Simulation summary

LDA against the same structure run on LaNiIn [P-62m], compare: structure finished: energy in LDA above the lower structure in its try's report = 31 meV per atom